optB88-vdW gives Pt2Pd [I4/mmm, No. 139] a density of states within about 0.4 eV of the Fermi level of 1.545 states/eV per atom.
r2SCAN+SOC gives the point defect Cd_Au in Y5Rh2Au [Fmmm, No. 69] (1 in 4) a density of states within about 0.4 eV of the Fermi level of 0.824 states/eV per atom.
SCAN+rVV10 predicts that PdFe6 [C2/m] has a density of states within about 0.4 eV of the Fermi level of 0.582 states/eV per atom, a spin polarisation near the Fermi level of -52.23 % and a largest spin moment on one atom of 2.824 μB.
r²SCAN predicts that the point defect Cu_Nb^{0} (14-fold site) in Nb3Ru4Cu [I4/mmm, No. 139] (32-atom cell) has a density of states within about 0.4 eV of the Fermi level of 0.428 states/eV per atom.
AM05 predicts that Rh2PtIn [P4/mmm] has a density of states within about 0.4 eV of the Fermi level of 0.965 states/eV per atom.
r²SCAN predicts that a neutral S vacancy (site 1 of 2) in La4PtSeS2 [P2/m] (32-atom cell) has a density of states within about 0.4 eV of the Fermi level of 0.711 states/eV per atom.
PBEsol predicts that the point defect B_O in La5Si3O [P6_3/mcm, No. 193] (1 in 4) has a density of states within about 0.4 eV of the Fermi level of 0.779 states/eV per atom.
HSE06 predicts that Hf10In3Sb3 [P-62m, No. 189] has a density of states within about 0.4 eV of the Fermi level of 0.457 states/eV per atom.
r2SCAN+rVV10 gives a neutral Pd vacancy (11-fold site) in MnPd5As [P4/mmm] (28-atom cell) a density of states within about 0.4 eV of the Fermi level of 0.320 states/eV per atom, a spin polarisation near the Fermi level of 22.28 %, a net spin moment of the cell of 18.44 μB and a largest spin moment on one atom of 4.344 μB.
optB88-vdW gives the point defect V_Hf^{0} (next to 10 Cu, 2 Ga and 2 Hf) in Hf2Cu3Ga [Fmmm, No. 69] (36-atom cell) a density of states within about 0.4 eV of the Fermi level of 0.648 states/eV per atom.
PBEsol predicts that As substituting for Bi (site 1 of 3) in HfZr3Bi4 [Pmmn] (1 in 16) has a density of states within about 0.4 eV of the Fermi level of 0.586 states/eV per atom.
AM05 gives Ag substituting for Ni in MnPdNiAu [I-4m2] (1 in 8) a density of states within about 0.4 eV of the Fermi level of 0.867 states/eV per atom, a spin polarisation near the Fermi level of 0.03 % and a largest spin moment on one atom of 3.700 μB.